Calculated properties

Within r2SCAN meta-GGA, the barium tin boride BaSnB12 in Fm-3m is found to have an average QTAIM charge of Ba of 1.44 e, an average QTAIM charge of Sn of 1.22 e and an average QTAIM charge of B of -0.22 e. intermetallic NbCoAl2 in P4/mmm was studied in r2SCAN meta-GGA, where its average imaginary part of the interband relative permittivity (800–2500 nm) equals 35. the calcium yttrium iridium germanide CaYIr4Ge4 in P4/mmm was studied in r2SCAN meta-GGA, where its bulk elastic modulus equals 148 GPa. Ti4MnRu3 in P4/mmm was studied in r2SCAN meta-GGA, where its optical dielectric constant (real part, 633 nm) equals 14 and its ε_2 at 633 nm equals 31. intermetallic Co3Ni in Pmmn was studied in r2SCAN meta-GGA, where its Co 3d partial density of states at the Fermi level per eV per Co atom equals 0.46 and its Ni 3d partial density of states at the Fermi level per eV per Ni atom equals 0.43. Within r2SCAN meta-GGA, intermetallic Y3Pd5Ag in P6_3/mcm is found to have a free-carrier plasma frequency of 4.30 eV, an RMS Fermi velocity of 5.68 ×10⁵ m/s, a product of resistivity and mean free path of 16.1 ×10⁻¹⁶ Ω m², a ħω_p,min of 4.16 eV, a plasma frequency along the direction where it is highest of 4.57 eV and a resistivity scaling figure of merit ρλ for the best axis of 14.5 ×10⁻¹⁶ Ω m². MoSe4Cl in P-1 was studied in HSE06 hybrid DFT, where its calculated direct band gap equals 2.13 eV and its calculated band gap with SOC equals 1.79 eV. Ba3Cr2SbO9 in Ama2 was studied in r2SCAN+U shifted to the HSE06 gap, where its real part of the refractive index for E ∥ a at 589 nm equals 1.43, its refractive index n along [010] at λ = 589 nm equals 2.07 and its c-axis refractive index at 589 nm equals 2.05. Within r2SCAN meta-GGA, intermetallic MoMnGa in I4mm is found to have a largest sphere-integrated spin magnetisation of 3.09 μB. Within r2SCAN meta-GGA, intermetallic Ca3Cu2Ga7 in R-3m is found to have an electronic density of states at the Fermi level N(E_F) of 0.33 per eV per atom. Within r2SCAN meta-GGA, PbHfO3 in Pbam is found to have a bulk elastic modulus of 135 GPa. When it is measured, the bulk modulus is 142 GPa (orthorhombic perovskite). intermetallic V2NiPd3 in Pmm2 was studied in r2SCAN meta-GGA, where its stiffness coefficient c11 equals 309 GPa, its stiffness coefficient c12 equals 137 GPa, its stiffness coefficient c13 equals 76.4 GPa, its stiffness coefficient c22 equals 247 GPa, its stiffness coefficient c23 equals 174 GPa and its stiffness coefficient c33 equals 301 GPa. the tantalum cobalt boride Ta3Co4B7 in Cmcm was studied in r2SCAN meta-GGA, where its net magnetization equals 0.1 μB/atom. intermetallic Ca4AgAl in P4/mmm was studied in r2SCAN meta-GGA, where its Ca 3d partial density of states at the Fermi level per eV per Ca atom equals 0.74, its Ag 4d partial density of states at the Fermi level per eV per Ag atom equals 0.038 and its Al 3p partial density of states at the Fermi level per eV per Al atom equals 0.68. Ba4Sb2N in I4/mmm was studied in r2SCAN+rVV10, where its Ba 5p PDOS per atom integrated over occupied states equals 6.0, its barycentre of the filled part of the Ba 5p band referenced to the Fermi energy equals -13.00 eV, its Sb 5s PDOS per atom integrated over occupied states equals 1.8, its barycentre of the filled part of the Sb 5s band referenced to the Fermi energy equals -7.55 eV, its Sb 5p PDOS per atom integrated over occupied states equals 4.8 and its barycentre of the filled part of the Sb 5p band referenced to the Fermi energy equals -0.69 eV. the lanthanum rhodium chloride La6RhCl11 in C2/m was studied in r2SCAN+rVV10, where its splitting of the top two valence bands equals 0.16 eV. Within r2SCAN meta-GGA, the iron platinum arsenide Fe3PtAs8 in P2/m is found to have a logarithmic derivative of the magnetic moment with respect to volume of 3.55 and a bulk modulus under hydrostatic loading of 94.5 GPa. PTeS3 in P21/c was studied in r2SCAN+rVV10, where its stiffness coefficient c11 equals 19.7 GPa, its stiffness coefficient c12 equals 5.0 GPa, its stiffness coefficient c13 equals 9.6 GPa, its stiffness coefficient c22 equals 22.7 GPa, its stiffness coefficient c23 equals 15.4 GPa and its stiffness coefficient c33 equals 30.9 GPa. BaV2Cl6 in P-31m was studied in HSE06 hybrid DFT, where its calculated direct band gap equals 4.17 eV. the magnesium palladium silicide MgPd2Si2 in Fmmm was studied in r2SCAN meta-GGA, where its optical dielectric constant (real part, 633 nm) equals -8.0 and its ε_2 at 633 nm equals 25. intermetallic TaAuZn in P4/nmm was studied in r2SCAN meta-GGA, where its main component V_zz of the EFG tensor at Ta equals 1.51 ×10²¹ V/m², its asymmetry parameter of the electric field gradient at Ta equals 0.00, its unsigned quadrupole coupling constant (QCC) of Ta equals 116 MHz, its max. NQR freq. (Ta) equals 24.9 MHz, its main component V_zz of the EFG tensor at Zn equals 1.25 ×10²¹ V/m² and its asymmetry parameter of the electric field gradient at Zn equals 0.00. MgPt6Al in P4/mmm was studied in r2SCAN meta-GGA, where its unsigned quadrupole coupling constant (QCC) of Al equals 0.778 MHz and its max. NQR freq. (Al) equals 0.234 MHz. the platinum aluminum germanide PtAlGe in F-43m was studied in r2SCAN meta-GGA, where its average QTAIM charge of Pt equals -2.37 e, its average QTAIM charge of Al equals 2.07 e and its average QTAIM charge of Ge equals 0.30 e. Within r2SCAN+rVV10, ZnIn2S4 in P2/m is found to have a formation energy from the elements of -0.8 eV per atom. 12H-Na2Ba6Mn2Ru2O17 was studied in r2SCAN+U, where its formation energy from the elements equals -2.3 eV per atom. intermetallic Ir2AgZn3 in Cmmm was studied in r2SCAN meta-GGA, where its reflectance (λ = 450 nm) equals 51 %, its reflectance (λ = 550 nm) equals 57 %, its reflectance (λ = 633 nm) equals 57 % and its reflectance (λ = 650 nm) equals 57 %. Sc5RuPt4 in P4/mmm was studied in r2SCAN meta-GGA, where its volume-specific absorption cross-section σ_abs/V of a small sphere in H₂O (400–700 nm) equals 27 μm²/μm³ and its volume-specific absorption cross-section σ_abs/V of a small sphere in H₂O (700–1350 nm) equals 4.9 μm²/μm³. Within r2SCAN meta-GGA, the chromium tantalum sulfide Cr3TaS8 in R-3m is found to have a stiffness coefficient c11 of 84.2 GPa, a stiffness coefficient c12 of 39.5 GPa, a stiffness coefficient c13 of 28.5 GPa, a stiffness coefficient c33 of 99.8 GPa, a stiffness coefficient c44 of 25.6 GPa and a stiffness coefficient c14 of 2.5 GPa. Within r2SCAN meta-GGA, Sr3Cu2Zn4 in C2/m is found to have an average QTAIM charge of Sr of 1.31 e, an average QTAIM charge of Cu of -0.75 e and an average QTAIM charge of Zn of -0.61 e. Within r2SCAN meta-GGA, the titanium manganese ruthenium germanide TiMnRuGe in I-4m2 is found to have an optical dielectric constant (real part, 633 nm) of 12 and an ε_2 at 633 nm of 23. Within r2SCAN meta-GGA, intermetallic Fe3Pd12Au in P4/mmm is found to have a ρλ along the worst axis of 15.0 ×10⁻¹⁶ Ω m² and a charge-current spin polarization P_j of 54 %. Within r2SCAN meta-GGA, intermetallic NiGaSn in F-43m is found to have a wavelength of the dip in R(λ) of 670 nm and a R_min at the reflectivity dip of 40 %.